Simulation summary

La4SbAs2 (space group Cmcm, #63)
functional: r2SCAN+rVV10
mean La Bader volume: 27.2 Å3
mean Sb Bader volume: 47.3 Å3
mean As Bader volume: 35.6 Å3

Hf2Pd2AlSb (space group I-42d, #122)
functional: r2SCAN meta-GGA
energy spacing of the two uppermost valence bands: 0.00 eV

Ca2PbCuF8 (space group P-1, #2)
functional: r2SCAN+U
width of the fully spin-polarized energy window below the VBM: 0.00 eV
energy of the other spin channel's band edge above the conduction band minimum: 2.66 eV

Ca2(CN2)F2 (space group P-3m1, #164)
functional: GW (G₀W₀@r2SCAN)
calculated min. direct gap: 6.76 eV
Z factor at the valence band edge: 0.81
quasiparticle weight at the conduction band minimum: 0.87

NaAg4F5 (space group I4/m, #87)
functional: r2SCAN meta-GGA
elastic stiffness constant C16: -0.4 GPa

WIr2 (space group Cmcm, #63)
functional: r2SCAN meta-GGA
imaginary part of the dielectric constant due to interband transitions at 3 eV: 31
imaginary part of the dielectric constant due to interband transitions at 5 eV: 15

C7H15NO4 (space group P21, #4)
functional: r2SCAN+rVV10
band gap pressure coefficient: -20.2 meV/GPa
calculated volume deformation potential of the band gap aV: 0.40 eV
calculated hydrostatic deformation potential of the lowest direct gap (dE/d ln V): 0.53 eV
modulus of hydrostatic compression: 19.9 GPa

NpRh3H (space group Pm-3m, #221)
functional: r2SCAN meta-GGA
lightness (L*): 72
a*: 7
CIELAB yellow-blue coordinate b*: 2
chroma C*: 7